Compound & Space group & Case & Functional & Remark & Result \\
\hline
rutile GeO$_2$ & - & In-for-Ge substitution & DD-RSH-CAM & the host's gap may be too wide; this method missed its lab check & transition level above valence band (0/-1) 1.41 eV; transition level below conduction band (0/-1) 3.83 eV \\
tetragonal SrTiO$_3$ & - & Cu-for-Ti substitution, charge -1, spin 1, about C1 symmetry, nucleus: Ti with 6 O at 1.87 to 2.04 Å, 3.85 Å from the atom with the most spin, mean of 3 alike & PBEsol on HSE06 geometries & hardly checked against measurements for such a metal; some of the distortion may be the host's own & isotropic ⁴⁷Ti hyperfine coupling a -5.15 MHz; axial ⁴⁷Ti hyperfine coupling b (A∥ = a + 2b) -0.88 MHz \\
gas-phase reaction In(OEt) → InH + MeCHO & - & - & CCSD(T)//ωB97M-V & not checked against measurements; the saddle lies below the separated products & activation enthalpy at 298 K (one step) 133.2 kJ/mol \\
bixbyite In2O3 & Ia-3 & interstitial Cu, in the lowest form on its migration path & GGA-PBEsol & a rival form or path lies close; the supercell may bias an open shell's anisotropy; not checked against measurements & lowest principal value of the elastic dipole (positive if it expands the crystal) (charge +2, Fermi level at the valence band top) 3.6 eV; middle principal value of the elastic dipole (positive if it expands the crystal) (charge +2, Fermi level at the valence band top) 9.9 eV; highest principal value of the elastic dipole (positive if it expands the crystal) (charge +2, Fermi level at the valence band top) 12.8 eV \\
unsupported (100) nanosheet comprising 6 cationic layers of antipolar Pbca-Hf$_{0.5}$Zr$_{0.5}$O$_2$ & - & orientation given for a 10.0 Å × 5.2 Å × 5.1 Å cell, alternating hafnium and zirconium planes, biaxial strain ε = -3%, bare surfaces & r2SCAN+rVV10 & not checked against measurements & in-plane stress along the cell's 4.91 Å edge (of the equally strained bulk crystal, positive if tensile) -12.45 GPa; in-plane stress perpendicular to the cell's 4.91 Å edge (of the equally strained bulk crystal, positive if tensile) -14.12 GPa; in-plane shear stress magnitude along the cell's 4.91 Å edge (of the equally strained bulk crystal) 0.02 GPa \\
Si(100)-(2×1) surface with one NH$_2$ and one H per dimer (all NH$_2$ on the same side of the dimer row) & - & etch step (*Si)2(*SiH)Si(NH2) + H2O(g) + H2O(g) → (*Si)(*SiH)Si(NH2)(OH) + *SiH + H2O(g) (H2O breaking the Si-Si back bond, with a second H2O as the proton's relay), 1.18 nm² slab model & r2SCAN+rVV10 & - & change in the cell's outward dipole (at the transition state, from the surface before the step) 0.25 e Å; change in the cell's outward dipole (after the step, with any gaseous product gone, from the surface before the step) 0.01 e Å \\
wurtzite AlN & P63mc & Sc migration by the vacancy mechanism, path: the lowest for long-range travel within one plane, on Al's site, paired with a vacancy of Al, charge -3 & r2SCAN meta-GGA & not checked against measurements & migration barrier 2.50 eV \\
amorphous InGaZnO4 of low density (4.75 g/cm³) & - & O atom (bonded to 2 In, 1 Ga and 1 Zn; 3.53 Å from the defect) at an O vacancy (charge 0; the missing O was bonded to 3 In and 1 Ga; nearest metals In at 1.6 Å, In at 2.2 Å, In at 2.5 Å, Ga at 2.6 Å and Zn at 3.4 Å) & LAK on r2SCAN geometries & such values missed their lab check; a learned potential made the glass & quadrupole coupling C_Q of ¹⁷O -1.86 MHz \\
bare W(110) & - & reaction MoCl5 → MoCl4* + Cl* at a full inhibitor layer of iodoethane (bound by EtI → C2H4* + I* + ½ H2; 2.7 per nm²), less one molecule per cell,, 1.48 nm² cell & optB88-vdW//r2SCAN+rVV10 & not checked against measurements; its electronic state is in doubt; the inhibitors move aside, over an unknown barrier; the reference layer relaxed to a lower form & reaction energy (from the separated reactants to the adsorbed products) -5.30 eV \\
amorphous TiO2 with 4.1 OH per nm² & - & reaction O-[C5H13O2Si]* + Hf(NMe2)4 → O-Hf(NMe2)3* + [C5H13O2Si]NMe2 (Hf(NMe2)4 = tetrakis(dimethylamido)hafnium) at a full inhibitor layer of trimethoxy(propyl)silane (bound by Si(nPr)(OMe)3 + H* → SiC5H13O2* + CH4O; 2.0 per nm²), 1.46 nm² cell & r2SCAN+rVV10 & not checked against measurements; from a constrained structure, not a true saddle; one patch of a glass that a learned potential made & transition-state energy (relative to the separated reactants) -0.07 eV; activation barrier (from the adsorbed state) 0.82 eV \\
unmodified silver (111) & - & ordered monolayer of the thiol C4H10S (R-SH → RS* + ½ H2, R = butyl), Γ = 4.63 molecules nm⁻², 1/cell & rev-vdW-DF2 & without the metal adatoms that real thiolates bind & number of gauche bonds in the tails 0 per cell; mean number of bonds to the surface 2 per molecule; mean bond length from the molecule's S to the surface's Ag 2.52 Å \\
antipolar orthorhombic (Pbca) ZrO2 with Y on 3.12% of the cation sites and F on 1.56% of the anion sites & - & stress-free, one quasi-random Zr31YO63F cell & GGA-PBEsol & not checked against measurements & energy relative to the polar Pca21 phase -10.0 meV per formula unit \\
zinc-blende ZnSe & F-43m & Be on Zn's site, neutral, 1e20 defects/cm³, 300 K, relaxation-time approximation & PBEsol (partly with r2SCAN force constants) + T-matrix and Boltzmann transport & the same calculation in r2SCAN missed its lab check; a lower structure may have been missed; this charge state may not be the stable one & phonon frequency (below which 50% of the heat is carried) 1.2 THz; phonon mean free path (below which 50% of the heat is carried) 200 nm \\
m-HfO$_2$ & - & pair made of a Si-for-Hf substitution and an O-site vacancy, charge +1, spin 1/2, on the O site with 3 Hf at a mean 2.08 Å, about C1 symmetry, nucleus: Hf with 6 O at 2.02 to 2.24 Å, with the most spin & r2SCAN on HSE06 geometries & hardly checked against measurements for such a metal; this charge is never the stable one; the orbital term is left out, and may be large; the isotropic part lacks core polarization & isotropic ¹⁷⁷Hf hyperfine coupling a 254 MHz; axial ¹⁷⁷Hf hyperfine coupling b (A∥ = a + 2b) 14.4 MHz \\
bare Ru(0001) slab & - & reaction [C5H6O2]H* + RuCp2 → [C5H6O2]Ru(C5H5)* + CpH (RuCp2 = bis(cyclopentadienyl)ruthenium) at a full inhibitor layer of acetylacetone (enol) (bound by Hacac → C5H7O2* + ½ H2; 2.5 per nm²), less one molecule per cell,, 10 Pa gas pressure, 1.57 nm² cell & transition-state theory on optB88-vdW//r2SCAN+rVV10 & not checked against measurements; from a constrained structure, not a true saddle; with estimated vibrations & log10 of the rate constant of the reaction from the adsorbed state in s⁻¹ (250 °C) 4.5 \\
amorphous mixed oxide of indium, gallium and zinc in the atomic proportions 10:1:1 & - & In atom (bonded to 5 O; 3.72 Å from the defect) at an O vacancy (charge +2; the missing O was bonded to 4 In; nearest metals In at 2.2 Å, In at 2.5 Å, In at 2.6 Å, In at 2.6 Å and In at 3.7 Å) & r2SCAN meta-GGA & such values missed their lab check, which had only other elements; a learned potential made the glass & quadrupole coupling C_Q of ¹¹⁵In 224 MHz; field-gradient asymmetry η 0.37 \\
amorphous Ga2O3 & - & O atom (bonded to 3 Ga; 3.56 Å from the defect) at interstitial H (charge +1; as a hydroxyl; nearest metals Ga at 2.4 Å, Ga at 2.5 Å, Ga at 2.6 Å, Ga at 2.6 Å and Ga at 2.7 Å) & HSE06 on r2SCAN geometries & such values missed their lab check; a learned potential made the glass & quadrupole coupling C_Q of ¹⁷O 5.17 MHz \\
the gas-phase dissociation Mo(NtBu)2⁺ → Mo(NtBu)⁺ + NtBu & - & - & ωB97M-V//ωB97X-D3(BJ) & not checked against measurements & dissociation energy at 0 K 4.29 eV \\
the gas-phase dissociative electron attachment e⁻ + Si(NH2)2 → Si(NH2)⁻ + NH2 & - & - & r2SCAN-D4//ωB97X-D3(BJ) & not checked against measurements; a ground state's spin is unsure & thermochemical threshold energy at 0 K 3.89 eV \\
one Rh atom on free-standing graphene with a trivacancy & - & - & RPBE on r2SCAN+rVV10 geometries & the same calculation in r2SCAN+rVV10 missed its lab check & binding energy (at its deepest site, against the free atom, positive if bound) 6.33 eV; energy relative to an adatom on the pristine sheet (at its deepest site) -5.43 eV \\
Ga_Si defect in the topmost plane of the Si-terminated (10$\bar{1}$2) surface of NbSi$_2$ & - & - & rev-vdW-DF2 & - & height of Ga above the clean surface's top atoms 0.18 Å; displacement of Ga from the lattice site 0.19 Å; distance from Ga to the nearest Si 2.60 Å; distance from Ga to the nearest Nb 2.76 Å; Bader charge of Ga -0.15 e; largest displacement of a host atom 0.06 Å \\
β-ZrF4(100) & - & reaction ZrH* + F* + H2(g) → ZrH2* + HF(g) at a top Zr atom (originally bonded to 6 F), 1.54 nm² cell & HSE06-D3(BJ)//r2SCAN+rVV10 & not checked against measurements & reaction energy of the ligand's uptake 1.97 eV \\
Cl-terminated Si$_{0.5}$Ge$_{0.5}$(100)-(2×1) surface with one Cl per dimer atom & - & etch step Cl2(g) → Cl (near the surface, with no covalent bond to it) + Cl (on a further Si), with none of the surface's bonds parted (the first reaction of Cl2 near the Si-Si back bond of (*Si)SiCl3; once the site has reacted with 2 Cl2), A = 1.22 nm² per surface cell & r2SCAN+rVV10 & includes the strain of a crowded layer; one random arrangement of the alloy & zero-point correction to the activation barrier (from the adsorbed state) -0.01 eV; zero-point correction to the transition-state energy (relative to the separated reactants) 0.00 eV; zero-point correction to the adsorption energy before reaction 0.01 eV; zero-point correction to the reaction energy (from the separated reactants to the product) 0.01 eV \\
MgGa & I4$_1$/a & geometry optimized at the r²SCAN level & GGA-PBEsol & - & product ρλ of resistivity and mean free path (constant mean free path, along a) 13.4 ×10⁻¹⁶ Ω m²; product ρλ of resistivity and mean free path (constant mean free path, along c) 22.4 ×10⁻¹⁶ Ω m²; product ρλ of resistivity and mean free path (constant mean free path, from the conductivity's mean over directions) 15.4 ×10⁻¹⁶ Ω m² \\